Relaxed structures from a DFT study of interstitial Cl in Ge4SeS3 (P-1)

They can include metastable forms and reference structures, such as a clean host or a free molecule. Learned potentials proposed many of the starting structures, and made any amorphous part.

A periodic cell (ClGe32S24Se8, charge +3), relaxed in r2SCAN+rVV10:
65
Lattice="2.3529 -11.3034 -0.0003 -11.5463 -0.0593 -0.0006 -3.515 2.8268 -10.6645" pbc="T T T"
Ge -12.656 -7.198 -10.065
Ge -6.862 -7.294 -9.658
Ge -4.621 -4.402 -9.543
Ge -13.729 -1.824 -9.473
Ge -10.247 -4.602 -9.403
Ge -7.96 -1.764 -9.442
Ge -11.261 0.971 -9.407
Ge -5.583 1.014 -9.391
S -9.121 -7.886 -9.2
S -12.665 -4.947 -9.159
S -4.621 -2.026 -9.185
S -13.678 0.573 -9.175
S -3.387 -7.794 -9.138
S -6.953 -4.884 -9.132
S -10.341 -2.195 -9.113
S -7.956 0.668 -9.103
Cl -11.666 -7.979 -7.344
Ge -4.162 -6.916 -7.194
S -4.049 -4.7 -7.126
S -4.973 0.673 -7.072
Se -6.368 -7.732 -6.996
S -9.744 -5.068 -7.05
Se -1.692 -2.085 -6.956
S -10.76 0.623 -7.024
Ge -9.381 -7.444 -6.855
Se -7.493 -2.07 -6.938
Ge -1.587 -4.636 -6.776
Ge -4.955 -1.725 -6.77
Ge -2.561 0.884 -6.847
Ge -7.386 -4.601 -6.717
Ge -10.682 -1.796 -6.747
Ge -8.375 0.971 -6.743
Se -2.641 -7.743 -5.636
Ge -9.771 -9.597 -3.984
Ge -11.112 -3.829 -4.01
Ge -5.371 -3.819 -3.962
Ge -8.767 -1.136 -4.012
Ge -3.024 -1.086 -3.987
Ge -7.744 -6.786 -3.935
Ge -4.136 -9.55 -3.825
Se -10.989 -6.45 -3.802
Se -12.03 -0.793 -3.796
Se -5.297 -6.351 -3.717
S -8.719 -3.553 -3.708
S -2.941 -3.498 -3.727
Se -6.244 -0.782 -3.748
S -7.444 -9.19 -3.647
Ge -1.698 -7.07 -3.531
S -1.673 -9.331 -3.329
S -8.107 -6.329 -1.585
S -2.456 -6.213 -1.598
S -5.785 -3.536 -1.596
S -0.01 -3.489 -1.637
S -3.361 -0.772 -1.567
S -9.144 -0.738 -1.629
S 1.263 -9.146 -1.507
S -4.624 -9.138 -1.434
Ge -2.432 -3.717 -1.387
Ge -6.958 -9.656 -1.311
Ge -8.194 -3.886 -1.336
Ge -11.518 -1.146 -1.323
Ge -5.777 -1.132 -1.269
Ge -10.427 -6.742 -1.182
Ge -4.874 -6.702 -1.234
Ge -1.097 -9.722 -0.999

A periodic cell (ClGe72S54Se18, charge -1), relaxed in r2SCAN+rVV10:
145
Lattice="6.8548 8.5378 -10.6638 6.9353 8.5062 10.6651 10.3842 -8.4173 -10.6642" pbc="T T T"
Ge 17.339 1.127 -19.989
Ge 14.528 1.167 -17.365
Ge 14.244 -0.98 -14.62
Ge 16.477 1.838 -14.629
Ge 13.089 4.719 -14.63
Ge 18.87 4.785 -14.642
Se 14.332 -3.513 -14.401
Se 13.214 2.187 -14.415
Se 18.988 2.252 -14.386
S 16.611 -0.575 -14.328
S 15.461 5.098 -14.338
S 21.249 5.142 -14.333
S 11.384 -3.299 -12.289
S 13.724 -0.615 -12.268
S 10.311 2.166 -12.257
S 16.071 2.253 -12.264
S 12.591 5.025 -12.262
S 18.371 5.102 -12.277
Ge 11.301 -0.928 -12.009
Ge 10.179 4.635 -12.023
Ge 15.979 4.684 -11.981
Ge 13.692 1.798 -11.931
Ge 12.567 7.448 -11.931
Ge 18.332 7.523 -11.927
Cl 12.083 -6.266 -11.571
Ge 13.888 4.003 -9.462
Ge 19.682 4.05 -9.505
Ge 9.318 -1.697 -9.433
Ge 15.057 -1.657 -9.431
Ge 11.637 1.136 -9.384
Ge 17.389 1.169 -9.435
Ge 8.144 3.969 -9.441
Ge 16.224 6.844 -9.401
Ge 22.002 6.871 -9.377
Ge 12.879 -4.509 -9.269
Ge 10.465 6.801 -9.349
S 17.304 3.6 -9.164
S 12.693 -2.065 -9.052
S 9.247 0.719 -9.098
S 15.005 0.756 -9.117
S 11.52 3.562 -9.102
S 8.077 6.38 -9.055
S 13.842 6.42 -9.089
S 19.622 6.462 -9.117
S 16.112 9.261 -9.096
S 21.864 9.276 -9.052
S 10.464 -4.958 -9.038
S 10.346 9.21 -9.033
S 16.746 6.418 -7.054
S 7.567 -4.967 -7.014
S 6.393 0.68 -7.022
S 12.138 0.745 -7.018
Se 8.623 3.561 -6.956
Se 14.382 3.615 -6.98
Se 20.148 3.677 -7.025
S 5.204 6.334 -7.011
S 10.989 6.36 -6.993
Se 9.798 -2.084 -6.944
Se 13.215 9.258 -6.923
Se 18.957 9.305 -6.944
Ge 16.899 4.008 -6.802
Se 7.44 9.206 -6.827
Ge 9.946 -4.617 -6.709
Ge 6.537 -1.725 -6.736
Ge 12.298 -1.654 -6.701
Ge 8.771 1.035 -6.729
Ge 14.521 1.089 -6.736
Ge 5.329 3.936 -6.74
Ge 11.132 3.952 -6.732
Ge 7.573 6.678 -6.681
Ge 13.357 6.728 -6.713
Ge 19.116 6.774 -6.735
Ge 9.967 9.593 -6.664
Ge 15.727 9.652 -6.726
S 18.559 2.614 -4.133
Ge 8.487 -1.034 -3.954
Ge 5.27 1.774 -4.013
Ge 10.789 1.903 -3.978
Ge 16.31 1.973 -4.005
Ge 7.315 4.597 -3.989
Ge 13.017 4.664 -3.997
Ge 18.681 4.953 -4.005
Ge 9.625 7.554 -3.962
Ge 15.39 7.59 -4.01
Ge 11.862 10.311 -3.952
Ge 17.624 10.358 -3.966
Ge 14.282 13.177 -4.005
Ge 14.311 -0.985 -3.941
Se 5.331 -0.783 -3.787
Se 9.799 5.031 -3.751
Se 15.532 5.053 -3.792
Se 10.996 -0.625 -3.749
S 7.627 2.187 -3.747
S 13.144 2.275 -3.708
S 11.992 7.911 -3.671
S 17.746 7.968 -3.715
Se 14.374 10.663 -3.746
S 16.688 13.381 -3.748
Ge 2.79 1.254 -2.628
S 2.456 -1.053 -1.563
S 8.089 -0.621 -1.587
S 13.845 -0.558 -1.593
S 4.947 2.094 -1.617
S 10.375 2.212 -1.601
S 15.959 2.294 -1.624
S 6.887 5.018 -1.625
S 12.649 5.07 -1.619
S 9.135 7.862 -1.594
S 14.915 7.867 -1.625
S 11.458 10.718 -1.588
S 13.77 13.5 -1.636
Ge 7.956 1.819 -1.355
Ge 13.632 1.88 -1.338
Ge 4.541 4.443 -1.268
Ge 10.282 4.611 -1.26
Ge 15.962 4.707 -1.287
Ge 6.747 7.428 -1.316
Ge 12.531 7.484 -1.317
Ge 14.883 10.28 -1.251
Ge 11.385 13.147 -1.32
Ge 9.079 10.282 -1.24
Ge 13.868 15.909 -1.245
Ge 11.641 1.151 1.227
Ge 10.457 6.811 1.226
Ge 5.856 1.106 1.259
Ge 8.197 3.931 1.288
Ge 13.987 3.951 1.29
Ge 12.789 9.617 1.285
S 5.813 3.527 1.606
S 11.595 3.57 1.568
S 8.086 6.356 1.567
S 13.876 6.376 1.564
S 10.403 9.221 1.593
S 12.703 12.039 1.559
S 8.734 3.517 3.643
S 7.497 9.191 3.584
Se 5.183 6.378 3.729
Se 10.96 6.41 3.709
S 2.976 3.474 3.765
Ge 11.109 3.879 3.941
Ge 7.677 6.799 3.933
Ge 5.348 3.851 3.987
Ge 9.845 9.584 3.96
Ge 9.738 7.263 6.694
Se 6.428 7.871 6.944

A periodic cell (ClGe72S54Se18, charge +1), relaxed in r2SCAN+rVV10:
145
Lattice="6.8548 8.5378 -10.6638 6.9353 8.5062 10.6651 10.3842 -8.4173 -10.6642" pbc="T T T"
Ge 17.376 1.039 -20.053
Ge 14.612 1.235 -17.408
Cl 17.382 3.598 -16.557
Ge 14.304 -0.919 -14.583
Ge 13.119 4.752 -14.568
Ge 16.459 1.795 -14.386
Se 13.252 2.227 -14.372
Ge 18.919 4.833 -14.371
S 16.666 -0.615 -14.211
Se 18.995 2.256 -14.231
S 15.473 5.096 -14.205
S 21.311 5.117 -14.2
S 11.466 -3.398 -12.272
S 10.312 2.256 -12.252
S 13.747 -0.595 -12.228
S 12.593 5.064 -12.22
S 16.063 2.248 -12.052
Ge 11.369 -0.987 -11.989
Ge 10.205 4.674 -11.963
S 18.38 5.123 -12.038
Ge 13.673 1.822 -11.86
Ge 12.531 7.48 -11.899
Ge 18.3 7.552 -11.859
Ge 15.968 4.694 -11.834
Ge 9.107 -1.439 -9.793
Ge 12.968 -4.52 -9.355
Ge 15.117 -1.655 -9.385
Ge 11.631 1.162 -9.384
Ge 8.132 3.964 -9.435
Ge 13.929 3.989 -9.381
Ge 19.675 4.039 -9.393
Ge 10.499 6.76 -9.365
S 10.476 -4.973 -9.333
Ge 17.406 1.167 -9.33
Ge 16.262 6.809 -9.317
Ge 22.028 6.798 -9.315
S 9.19 0.895 -9.174
S 12.73 -2.135 -9.093
S 11.549 3.559 -9.051
S 8.098 6.373 -9.083
S 10.395 9.177 -9.08
S 21.949 9.234 -9.077
S 15.014 0.748 -9.032
S 17.306 3.587 -9.023
S 13.874 6.403 -9.037
S 19.644 6.461 -9.025
S 16.14 9.231 -9.045
Ge 9.435 -4.16 -7.541
S 7.368 -4.89 -7.26
Se 9.678 -1.865 -7.166
S 6.369 0.719 -7.008
S 12.139 0.673 -7.013
S 5.245 6.342 -6.959
S 10.996 6.364 -6.991
S 16.788 6.411 -6.964
Se 8.616 3.591 -6.925
Se 14.393 3.586 -6.897
Se 20.16 3.653 -6.893
Se 7.511 9.122 -6.929
Se 13.236 9.254 -6.911
Se 19.042 9.331 -6.933
Ge 6.487 -1.688 -6.766
Ge 8.732 1.081 -6.77
Ge 12.267 -1.725 -6.748
Ge 14.516 1.05 -6.673
Ge 5.35 3.94 -6.676
Ge 11.124 3.964 -6.685
Ge 16.911 3.996 -6.665
Ge 7.644 6.632 -6.709
Ge 13.367 6.725 -6.68
Ge 19.164 6.786 -6.666
Ge 10.019 9.562 -6.72
Ge 15.738 9.66 -6.681
Ge 5.058 1.846 -3.962
Ge 10.792 1.865 -3.958
Ge 16.593 1.917 -3.98
Ge 13.035 4.639 -3.962
Ge 18.831 4.684 -3.967
Ge 15.424 7.587 -3.965
Ge 8.458 -1.064 -3.9
Ge 14.253 -1.037 -3.905
Ge 7.272 4.606 -3.933
Ge 9.627 7.554 -3.922
Ge 11.859 10.323 -3.913
Ge 17.672 10.367 -3.948
Ge 14.253 13.233 -3.932
Se 15.538 5.058 -3.763
Se 5.2 -0.677 -3.729
Se 10.962 -0.664 -3.711
S 7.425 2.199 -3.656
S 13.171 2.244 -3.667
S 18.962 2.281 -3.661
Se 4.016 4.976 -3.703
Se 9.776 5.014 -3.733
S 17.786 7.952 -3.667
Se 14.38 10.705 -3.729
S 16.633 13.584 -3.657
S 12.007 7.909 -3.646
S 2.297 -0.641 -1.584
S 8.052 -0.626 -1.553
S 13.826 -0.569 -1.552
S 4.556 2.159 -1.59
S 10.317 2.2 -1.594
S 16.086 2.252 -1.619
S 12.597 5.083 -1.568
S 14.895 7.932 -1.573
S 6.882 4.971 -1.549
S 9.173 7.825 -1.538
S 11.509 10.702 -1.53
S 13.819 13.548 -1.543
Ge 2.171 1.777 -1.309
Ge 7.934 1.794 -1.297
Ge 13.711 1.841 -1.324
Ge 16.032 4.662 -1.301
Ge 12.48 7.531 -1.286
Ge 4.507 4.561 -1.221
Ge 10.206 4.614 -1.248
Ge 6.792 7.388 -1.21
Ge 14.865 10.37 -1.241
Ge 11.44 13.125 -1.201
Ge 13.728 15.958 -1.216
Ge 9.135 10.244 -1.13
Ge 13.683 4.131 0.891
Ge 11.631 1.159 1.238
Ge 5.917 1.084 1.254
Ge 8.216 3.933 1.294
Ge 10.434 6.817 1.256
Ge 12.77 9.643 1.297
S 11.425 3.59 1.519
S 13.71 6.519 1.461
S 5.84 3.506 1.582
S 8.066 6.351 1.611
S 10.395 9.228 1.624
S 12.69 12.059 1.61
S 3.067 3.432 3.644
S 8.712 3.521 3.675
Se 10.91 6.431 3.743
S 7.54 9.169 3.705
Se 5.162 6.348 3.771
Ge 11.069 3.909 3.939
Ge 5.398 3.812 3.951
Ge 7.672 6.767 3.985
Ge 9.908 9.542 4.004
Ge 9.633 7.445 6.713
Se 6.361 7.813 6.966

A periodic cell (ClGe32S24Se8, charge -1), relaxed in r2SCAN+rVV10 with forces of up to 0.11 eV/Å left:
65
Lattice="2.3529 -11.3034 -0.0003 -11.5463 -0.0593 -0.0006 -3.515 2.8268 -10.6645" pbc="T T T"
Ge -12.616 -7.474 -9.566
Ge -6.863 -7.385 -9.467
Ge -5.734 1.033 -9.455
Ge -10.281 -4.619 -9.432
Ge -4.606 -4.533 -9.427
Ge -8.071 -1.758 -9.401
Ge -2.307 -1.751 -9.436
Ge -11.477 1.017 -9.408
S -3.456 -7.834 -9.255
S -12.698 -5.038 -9.257
S -9.228 -7.86 -9.164
S -10.448 -2.204 -9.087
S -13.87 0.608 -9.14
S -8.128 0.678 -9.09
S -6.973 -4.98 -9.047
S -4.665 -2.144 -9.011
Se -0.61 -7.748 -7.057
S -3.975 -5.032 -7.098
S -5.18 0.666 -7.062
Se -6.381 -7.763 -6.982
S -9.812 -5.035 -7.04
Se -1.791 -2.099 -6.973
S -10.953 0.621 -7.044
Ge -3.829 -7.45 -6.866
Ge -1.593 -4.651 -6.86
Se -7.57 -2.118 -6.908
Ge -9.654 -7.437 -6.781
Ge -2.81 1.046 -6.768
Ge -7.446 -4.655 -6.682
Ge -10.839 -1.788 -6.721
Ge -5.053 -1.718 -6.655
Ge -8.583 1.029 -6.724
Cl -2.32 -6.345 -4.496
Ge -3.953 -9.501 -4.052
Ge -9.864 -9.566 -4.045
Ge -7.707 -6.722 -3.963
Ge -11.145 -3.982 -3.991
Ge -5.408 -3.842 -3.983
Ge -8.913 -1.098 -3.987
Ge -3.215 -1.036 -3.974
S -1.573 -9.534 -3.787
Se -10.647 -6.444 -3.8
Se -12.181 -0.796 -3.818
Se -6.393 -0.729 -3.755
S -7.491 -9.151 -3.728
Se -5.252 -6.35 -3.719
S -8.791 -3.489 -3.664
S -3.061 -3.438 -3.708
Ge -1.238 -7.253 -2.737
S 1.271 -9.242 -1.657
S -4.539 -9.115 -1.676
S -7.998 -6.325 -1.571
S -5.867 -3.489 -1.596
S -0.149 -3.514 -1.64
S -3.49 -0.786 -1.565
S -9.29 -0.683 -1.631
Ge -6.936 -9.56 -1.388
Ge -1.143 -9.645 -1.358
Ge -8.246 -3.914 -1.307
Ge -2.607 -3.64 -1.343
Ge -11.679 -1.148 -1.331
Ge -10.333 -6.871 -1.23
Ge -4.887 -6.703 -1.24
S -2.649 -5.989 -1.197
Ge -5.882 -1.08 -1.249

A periodic cell (ClGe32S24Se8, charge -1), relaxed in r2SCAN+rVV10:
65
Lattice="2.3529 -11.3034 -0.0003 -11.5463 -0.0593 -0.0006 -3.515 2.8268 -10.6645" pbc="T T T"
Cl -9.93 -4.97 -9.917
Ge -11.679 -3.504 -9.945
Ge -2.453 -1.602 -9.567
Ge -6.817 -7.443 -9.409
Ge -12.544 -7.434 -9.333
Ge -8.013 -1.843 -9.295
Ge -11.391 0.99 -9.252
Ge -5.62 1.004 -9.264
Ge -4.503 -4.672 -9.218
S -9.138 -7.883 -8.998
S -3.35 -7.902 -9.011
S -4.739 -2.218 -9.011
S -8.003 0.589 -8.999
S -13.852 0.707 -9.019
S -6.892 -5.075 -8.926
S -1.469 -5.081 -8.772
S -10.346 -1.837 -8.83
Se -6.248 -7.876 -6.931
Se -0.506 -7.785 -6.865
Se -1.809 -2.082 -6.931
S -5.116 0.609 -6.912
S -10.965 0.726 -6.855
S -9.756 -5.017 -6.762
S -4.11 -5.015 -6.821
Se -7.492 -2.187 -6.817
Ge -9.555 -7.43 -6.611
Ge -3.778 -7.431 -6.625
Ge -4.986 -1.796 -6.619
Ge -8.533 0.935 -6.626
Ge -2.735 1 -6.631
Ge -7.368 -4.712 -6.536
Ge -1.752 -4.571 -6.478
Ge -10.895 -1.674 -6.51
Ge -10.738 -4.156 -4.646
Ge -7.515 -6.919 -4.268
Ge -9.86 -9.653 -3.984
Ge -4.105 -9.556 -3.95
Ge -1.902 -6.765 -3.963
Ge -8.789 -1.178 -3.969
Se -10.921 -6.57 -3.861
Ge -5.226 -3.913 -3.938
Ge -3.02 -1.152 -3.897
S -7.469 -9.302 -3.774
Se -5.067 -6.449 -3.778
S -8.513 -3.582 -3.793
S -1.745 -9.175 -3.67
Se -12.064 -0.867 -3.65
Se -6.288 -0.764 -3.705
S -2.863 -3.533 -3.564
S -8.075 -6.387 -1.953
S -4.571 -9.233 -1.605
S 1.189 -9.144 -1.606
S -2.144 -6.387 -1.59
S -5.786 -3.567 -1.575
S -9.15 -0.884 -1.591
Ge -8.202 -3.969 -1.48
S 0.05 -3.555 -1.474
S -3.448 -0.685 -1.539
Ge -6.993 -9.722 -1.377
Ge -10.442 -6.77 -1.426
Ge -1.201 -9.56 -1.301
Ge -4.574 -6.791 -1.244
Ge -2.289 -3.971 -1.188
Ge -5.826 -1.145 -1.204
Ge -11.527 -1.257 -1.148

A periodic cell (ClGe32S24Se8, charge +1), relaxed in r2SCAN+rVV10:
65
Lattice="2.3529 -11.3034 -0.0003 -11.5463 -0.0593 -0.0006 -3.515 2.8268 -10.6645" pbc="T T T"
Ge -6.861 -7.518 -9.476
Ge -1.097 -7.404 -9.523
Ge -4.458 -4.669 -9.498
Ge -10.377 -4.581 -9.507
Ge -13.732 -1.802 -9.465
Ge -8.101 -1.736 -9.479
Ge -11.479 1 -9.374
Ge -5.758 1.073 -9.437
S -6.895 -5.068 -9.292
S -4.583 -2.208 -9.256
S -3.479 -7.823 -9.189
S -12.741 -5.041 -9.206
S -9.238 -7.878 -9.139
S -10.466 -2.175 -9.125
S -13.865 0.602 -9.107
S -8.132 0.669 -9.1
S -9.884 -5.006 -7.18
S -3.987 -5.029 -7.147
Se -7.554 -2.149 -7.065
S -5.225 0.705 -7.117
Se -6.353 -7.781 -6.981
Se -0.603 -7.767 -7.015
Se -1.781 -2.14 -6.965
S -10.964 0.616 -7.02
Ge -7.512 -4.726 -6.94
Ge -5.025 -1.683 -6.885
Ge -9.655 -7.395 -6.802
Ge -3.833 -7.409 -6.818
Ge -1.618 -4.669 -6.824
Ge -2.841 1.02 -6.759
Ge -10.814 -1.794 -6.739
Ge -8.585 0.991 -6.723
Cl -5.933 -3.535 -4.813
Ge -9.964 -9.537 -4.024
Ge -1.883 -6.756 -4.021
Ge -7.665 -6.732 -4.006
Ge -3.203 -1.15 -3.956
Ge -8.999 -1.048 -3.997
Ge -4.202 -9.472 -3.943
Ge -11.19 -3.871 -3.941
Se -10.912 -6.404 -3.821
Se -12.236 -0.776 -3.765
Se -6.467 -0.658 -3.802
S -1.8 -9.164 -3.749
S -7.575 -9.137 -3.709
S -8.861 -3.449 -3.699
Se -5.056 -6.606 -3.632
S -2.788 -3.537 -3.445
Ge -4.833 -4.317 -3.168
S 1.117 -9.137 -1.661
S -4.603 -9.335 -1.552
S -2.161 -6.443 -1.58
S -8.092 -6.293 -1.643
S -9.346 -0.65 -1.623
S -3.586 -0.627 -1.621
S 0.079 -3.484 -1.533
Ge -1.279 -9.497 -1.383
Ge -8.345 -3.907 -1.361
S -5.869 -3.467 -1.396
Ge -7.057 -9.556 -1.336
Ge -10.471 -6.78 -1.325
Ge -0.15 -1.055 -1.263
Ge -5.948 -0.943 -1.314
Ge -4.481 -6.993 -0.959
Ge -2.166 -4.071 -0.892

A periodic cell (ClGe32S24Se8, charge +1), relaxed in r2SCAN+rVV10:
65
Lattice="2.3529 -11.3034 -0.0003 -11.5463 -0.0593 -0.0006 -3.515 2.8268 -10.6645" pbc="T T T"
Ge -12.525 -7.542 -9.564
Ge -6.874 -7.395 -9.466
Ge -2.292 -1.729 -9.463
Ge -10.176 -4.627 -9.414
Ge -4.546 -4.572 -9.406
Ge -8.03 -1.762 -9.424
Ge -11.474 1.012 -9.426
Ge -5.722 0.956 -9.437
S -3.406 -7.891 -9.31
S -12.595 -5.078 -9.316
S -9.237 -7.862 -9.166
S -13.879 0.622 -9.158
S -6.922 -4.988 -9.077
S -10.389 -2.219 -9.112
S -4.644 -2.168 -9.07
S -8.114 0.657 -9.099
S -3.914 -5.051 -7.154
S -10.958 0.621 -7.064
S -5.18 0.659 -7.076
Se -6.373 -7.757 -7.004
Se -0.581 -7.763 -7.048
S -9.753 -5.052 -7.042
Ge -1.51 -4.625 -6.956
Se -1.77 -2.101 -7.015
Ge -3.825 -7.487 -6.936
Se -7.548 -2.125 -6.937
Ge -9.608 -7.463 -6.795
Ge -10.81 -1.778 -6.758
Ge -2.8 1.025 -6.797
Ge -7.386 -4.656 -6.708
Ge -5.042 -1.733 -6.705
Ge -8.589 1.022 -6.743
Cl -2.47 -6.158 -4.72
Ge -9.909 -9.568 -4.008
Ge -4.132 -9.427 -3.986
Ge -11.199 -3.926 -3.976
Ge -5.487 -3.762 -3.967
Ge -8.933 -1.091 -4.004
Ge -7.777 -6.737 -3.905
Ge -3.194 -0.989 -3.927
Se -12.175 -0.801 -3.815
Se -6.396 -0.659 -3.777
S -7.539 -9.147 -3.713
Se -5.337 -6.298 -3.746
S -8.831 -3.512 -3.685
S -3.112 -3.357 -3.698
Se -10.777 -6.474 -3.575
S -1.693 -9.3 -3.523
Ge -1.411 -7.138 -3.156
S 1.278 -9.269 -1.579
S -4.663 -9.111 -1.637
S -0.141 -3.483 -1.63
S -5.919 -3.442 -1.604
S -9.304 -0.686 -1.638
S -7.986 -6.323 -1.525
S -3.498 -0.791 -1.525
Ge -7.053 -9.571 -1.363
S -2.395 -6.279 -1.358
Ge -2.528 -3.737 -1.362
Ge -4.851 -6.732 -1.274
Ge -8.282 -3.888 -1.313
Ge -11.682 -1.108 -1.319
Ge -5.934 -1.043 -1.264
Ge -1.04 -9.771 -0.93
Ge -10.231 -6.93 -0.905

A periodic cell (ClGe32S24Se8, charge +1), relaxed in r2SCAN+rVV10 with forces of up to 0.21 eV/Å left:
65
Lattice="2.3529 -11.3034 -0.0003 -11.5463 -0.0593 -0.0006 -3.515 2.8268 -10.6645" pbc="T T T"
Ge -8.095 -1.755 -9.407
Ge -2.258 -1.737 -9.375
Ge -6.876 -7.441 -9.337
Ge -4.528 -4.615 -9.292
Ge -11.485 1.05 -9.292
Ge -5.727 1.094 -9.32
Ge -1.096 -7.461 -9.174
Ge -10.202 -4.598 -9.082
S -8.112 0.648 -9.063
S -9.246 -7.849 -8.974
S -3.522 -7.81 -8.988
S -6.93 -5.025 -8.993
S -10.435 -2.151 -8.985
S -4.635 -2.182 -9.039
S -13.874 0.63 -9.021
S -12.645 -5.058 -8.873
S -5.17 0.641 -6.955
S -10.982 0.657 -6.952
Se -6.381 -7.789 -6.86
S -4.009 -4.997 -6.923
Se -7.51 -2.16 -6.906
Se -1.779 -2.1 -6.876
S -9.737 -5.03 -6.757
Se -0.604 -7.771 -6.707
Ge -3.88 -7.395 -6.652
Ge -4.993 -1.772 -6.671
Ge -10.836 -1.734 -6.65
Ge -8.602 0.994 -6.694
Ge -9.617 -7.462 -6.598
Ge -7.349 -4.68 -6.61
Ge -1.641 -4.619 -6.576
Ge -2.786 1.002 -6.638
Ge -3.935 -9.623 -4.316
Ge -8.688 -1.317 -4.332
Ge -10.062 -9.544 -3.958
Ge -11.12 -3.851 -3.969
S -7.584 -9.152 -3.923
Ge -1.976 -6.708 -3.944
Ge -7.749 -6.63 -3.9
Ge -5.314 -3.851 -3.944
Ge -3.091 -1.099 -3.944
Se -6.246 -0.812 -3.795
S -1.689 -9.145 -3.728
Se -5.244 -6.381 -3.697
Se -11.041 -6.349 -3.671
S -8.678 -3.633 -3.748
Se -12.134 -0.725 -3.707
S -2.938 -3.497 -3.623
Ge -6.553 -9.98 -2.134
S -4.482 -9.25 -1.828
S -9.144 -0.852 -1.767
S 1.01 -9.074 -1.616
S -8.186 -6.213 -1.556
S -5.81 -3.533 -1.569
S -0.016 -3.439 -1.568
S -3.469 -0.65 -1.568
S -2.387 -6.323 -1.545
Ge -8.24 -3.825 -1.362
Ge -1.318 -9.527 -1.344
Ge -2.429 -3.879 -1.268
Ge -4.752 -6.78 -1.23
Ge 0.982 -6.647 -1.203
Ge -11.598 -1.085 -1.232
Ge -5.836 -1.114 -1.224
Cl -7.649 -9.065 -0.587

A periodic cell (ClGe32S24Se8, charge +1), relaxed in HSE06:
65
Lattice="2.3529 -11.3034 -0.0003 -11.5463 -0.0593 -0.0006 -3.515 2.8268 -10.6645" pbc="T T T"
Ge -4.766 -4.457 -9.772
Ge -2.444 -1.551 -9.735
Ge -1.018 -7.57 -9.386
Ge -6.804 -7.464 -9.426
Ge -10.15 -4.663 -9.352
Ge -8.001 -1.796 -9.384
Ge -11.414 0.972 -9.363
S -12.635 -5.104 -9.284
Ge -5.659 0.976 -9.325
S -7.018 -5.032 -9.158
S -13.863 0.724 -9.155
S -9.143 -7.939 -9.066
S -3.371 -7.903 -9.066
S -10.373 -2.279 -9.062
S -4.765 -2.083 -9.128
S -8.052 0.616 -9.047
Ge -2.113 -4.211 -7.504
S -4.158 -4.984 -7.25
Se -1.865 -1.932 -7.062
S -9.639 -5.128 -7.028
S -10.898 0.555 -7.002
S -5.129 0.636 -6.973
Se -0.477 -7.886 -6.914
Se -6.269 -7.803 -6.932
Se -7.57 -2.167 -6.893
Ge -7.321 -4.702 -6.759
Ge -2.735 0.943 -6.772
Ge -9.509 -7.527 -6.706
Ge -3.763 -7.383 -6.736
Ge -10.791 -1.844 -6.713
Ge -5.047 -1.762 -6.701
Ge -8.516 0.952 -6.689
Cl -1.027 -5.023 -5.883
Ge -9.884 -9.583 -3.957
Ge -4.076 -9.553 -3.925
Ge -7.659 -6.799 -3.948
Ge -5.288 -3.866 -3.861
Ge -8.81 -1.189 -3.905
Ge -3.07 -1.136 -3.874
Ge -1.904 -6.865 -3.781
Ge -10.964 -3.873 -3.754
S -7.513 -9.204 -3.664
Se -10.919 -6.449 -3.651
Se -5.144 -6.396 -3.724
Se -12.102 -0.812 -3.709
Se -6.314 -0.767 -3.692
S -1.7 -9.25 -3.563
S -8.593 -3.577 -3.528
S -2.928 -3.51 -3.523
S -4.611 -9.194 -1.589
S 1.209 -9.2 -1.588
S -8.011 -6.405 -1.572
S -9.223 -0.707 -1.571
S -5.736 -3.555 -1.495
S -3.438 -0.718 -1.512
S -2.343 -6.326 -1.432
S -0.019 -3.472 -1.41
Ge -6.994 -9.592 -1.325
Ge -1.162 -9.619 -1.253
Ge -10.375 -6.853 -1.234
Ge -4.735 -6.792 -1.233
Ge -8.1 -4.001 -1.212
Ge -2.455 -3.87 -1.18
Ge -11.59 -1.085 -1.219
Ge -5.813 -1.134 -1.194

A periodic cell (ClGe32S24Se8, charge -1), relaxed in HSE06:
65
Lattice="2.3529 -11.3034 -0.0003 -11.5463 -0.0593 -0.0006 -3.515 2.8268 -10.6645" pbc="T T T"
Ge -6.906 -7.407 -9.398
Ge -8.09 -1.725 -9.364
Ge -2.27 -1.737 -9.359
Ge -1.138 -7.439 -9.305
Ge -4.55 -4.605 -9.304
Ge -11.509 1.04 -9.334
Ge -5.77 1.089 -9.314
Ge -10.261 -4.583 -9.231
S -9.253 -7.856 -8.992
S -3.536 -7.812 -8.995
S -12.684 -5.046 -8.986
S -6.941 -4.983 -9.02
S -10.445 -2.152 -8.996
S -4.643 -2.182 -9.026
S -13.892 0.614 -9.014
S -8.137 0.672 -8.991
S -4.002 -4.998 -6.951
S -11.026 0.663 -6.983
S -5.207 0.661 -6.972
Se -6.4 -7.735 -6.915
S -9.773 -5.012 -6.885
Se -7.555 -2.116 -6.88
Se -1.774 -2.11 -6.869
Se -0.623 -7.753 -6.816
Ge -3.898 -7.396 -6.652
Ge -1.629 -4.641 -6.66
Ge -5.047 -1.734 -6.667
Ge -9.633 -7.432 -6.644
Ge -7.402 -4.644 -6.634
Ge -10.826 -1.72 -6.644
Ge -2.832 1.024 -6.635
Ge -8.681 1.06 -6.61
S -7.9 -8.875 -4.069
Ge -4.002 -9.563 -3.976
Ge -10.152 -9.498 -3.992
Ge -1.939 -6.726 -3.954
Ge -7.815 -6.536 -3.959
Ge -11.077 -3.87 -3.954
Ge -5.316 -3.894 -3.882
Ge -8.759 -1.249 -3.924
Ge -3.023 -1.078 -3.874
S -1.68 -9.13 -3.71
Se -10.98 -6.39 -3.719
Se -5.231 -6.426 -3.682
S -8.685 -3.639 -3.684
Se -6.23 -0.807 -3.735
Se -12.049 -0.71 -3.672
S -2.947 -3.482 -3.593
Ge -6.4 -10.107 -2.53
S -4.29 -9.207 -1.574
S 1.049 -9.09 -1.627
S -8.148 -6.292 -1.584
S -2.3 -6.302 -1.58
S -0.016 -3.529 -1.58
S -5.819 -3.538 -1.537
S -9.09 -1.1 -1.5
S -3.456 -0.625 -1.532
Ge -1.29 -9.475 -1.331
Ge -8.258 -3.895 -1.3
Ge -2.399 -3.901 -1.265
Ge -4.642 -6.861 -1.213
Ge 1.054 -6.694 -1.227
Ge -11.455 -1.184 -1.189
Ge -5.821 -1.12 -1.225
Cl -7.506 -9.244 -0.819
